With HISS, we obtain for the (11-20) surface of Sr2NH (R-3m) (13.2 Å film) an ionization potential (IP) of 2.93 eV.

Calculations on Ta5Mn4Rh (P4/mmm, no. 123) with DFT (PBEsol) (remark: without LO-TO splitting) yield a highest optical phonon frequency at Γ of 287 cm⁻¹.

With DFT (r2SCAN), we obtain for a neutral Ir vacancy in Ta7Ir (Pm-3) (32-atom cell) a mean radial displacement of the defect's first coordination shell (positive outward) of 0.050 Å and a largest atomic shift in the host crystal of 0.053 Å.

Calculations on Ba2SrPd4Sn3 (P-4m2, no. 115) with r2SCAN+D3(BJ)-ATM yield a density of states N(E) averaged over approximately EF ± 0.4 eV of 0.579 states/eV per atom.